Simulation summary

Crystal & Symmetry & Functional & Remark & Result \\
\hline
NTaTi3 & C2/m, no. 12 & r²SCAN & - & ρλ product along the least favorable axis 39.7 ×10⁻¹⁶ Ω m² \\
Ni4PdZn5 & P4/mmm, no. 123 & r²SCAN & elastically unstable & elastic tensor component C11 161 GPa; elastic tensor component C12 196 GPa; elastic tensor component C13 147 GPa; elastic tensor component C33 220 GPa; elastic tensor component C44 107 GPa; elastic tensor component C66 119 GPa \\